Computed values

monoclinic AgPt$_5$ in #12
functional: DFT (PBEsol)
θ$_D$^el: 259.1 K

tetragonal TiTa$_2$Mn in #123
functional: DFT (PBEsol)
θ$_D$^el: 336.1 K

stannite Ag$_2$ZnSiS$_4$
functional: DFT (PBEsol)
θ$_D$^el: 276.4 K

rhombohedral Cd$_2$Mg$_3$STe$_4$ in #160
functional: DFT (PBEsol)
θ$_D$^el: 179.3 K

rhombohedral K$_2$LiP in #160
functional: optB88-vdW
remark: doubtful: it relaxed to a cell whose proportions differ from the given one's by over 8%
θ$_D$^el: 260.4 K

tetragonal NbRhAl$_2$ in #123
functional: DFT (PBEsol)
θ$_D$^el: 479.4 K

rhombohedral Rb$_4$HgP$_2$ in #166
functional: GAM
θ$_D$^el: 136.6 K

monoclinic Cs4HFBr2 in P2/m
functional: DFT (PBEsol)
θ$_D$^el: 126.7 K

monoclinic K$_4$AuI$_2$Cl in #10
functional: DFT (PBEsol)
θ$_D$^el: 136.5 K

rhombohedral Rb$_2$K$_2$BeP$_2$ in #166
functional: DFT (PBEsol)
θ$_D$^el: 185.2 K

monoclinic In$_2$TaNbO$_8$ in #3
functional: MACE-MPA-0 (machine-learned potential)
θ$_D$^el: 432.4 K

BaCu2SiSe2Te2 in C2
functional: DFT (PBEsol)
θ$_D$^el: 188.6 K

rhombohedral YAlCO in #166
functional: HSE12
θ$_D$^el: 709.6 K

tetragonal Rh$_2$CdIn in #123
functional: HSE06 hybrid DFT
θ$_D$^el: 335.4 K

tetragonal MgBeGe$_2$As$_4$ in #82
functional: r2SCAN meta-GGA
θ$_D$^el: 350.3 K

tetragonal Sc$_2$AlGa in #123
functional: DFT (PBEsol)
θ$_D$^el: 381.4 K